Calculated properties

SiClF_ads → SiCl_ads + F_ads on silicon-terminated Mo3Si(110) was studied in r2SCAN+rVV10//rev-vdW-DF2 (remark: not checked against measurements), where its reaction energy relative to isolated adsorbed species, without coadsorbate interactions equals 0.14 eV.
Within rev-vdW-DF2, the reaction Mo((CH3)3CN)2(N(CH3)2)2* + O* → Mo((CH3)3CN)2(CH3NCH2)(N(CH3)2)* + OH* on Mo(111) (remark: this method puts whole depositions too far uphill) is found to have a reaction energy relative to isolated adsorbed species, without coadsorbate interactions of -0.22 eV.